Simulation summary

At the HISS level, regular Hf–O bond near the interface between amorphous InGa3Zn2O8 and amorphous HfO2 on top of it (3.0 Å into the amorphous HfO2 from interface 1, total charge 0, reaction: Hf-O + H2 → Hf-H + H-O) (remark: one path at one site in one model; the products have a lower arrangement; not checked against measurements) shows an EFS relative to neutral site + H2(g) of 1.34 eV.